Simulation summary

| Formula | Symmetry | Method | Refractive index at long wavelengths | Electronic permittivity | Refractive index at 589 nm | Birefringence at long wavelengths | Birefringence at 589 nm | Onset of direct absorption at 1 per μm [eV] | experiment |
|---|---|---|---|---|---|---|---|---|---|
| In2S3 | C2/m | r²SCAN shifted to the HSE06 gap | 2.54 | 6.43 | 2.77 | 0.030 | 0.125 | 1.79 | In2S3 (I41/amd): electronic permittivity = 6.5; In2S3 (γ, P-3m1): refractive index = 3.06 (300 K, As-doped) |